DFT results

## Ti2Ag (I4/mmm), Y substituting for Ti, 1 in 18
SCAN+rVV10 results
remark: doubtful: it includes the strain energy of another functional's geometry
substitution energy: 0.84 eV

## In4GaAl3Sb8 (R3m), Si substituting for In (site 1 of 2), 1 in 8
PET-MAD-S 1.6 (machine-learned potential) results
substitution energy: 1.01 eV

## PdHf2Si2 (P4/mbm), Ti(Hf), 1-in-12 replacement
PET-OMAD-S (machine-learned potential) results
substitution energy: 0.18 eV

## Ag3PS4 (Pmn21), Ir substituting for P, 1 in 4
hybrid DFT (HSE06) results
substitution energy: 2.08 eV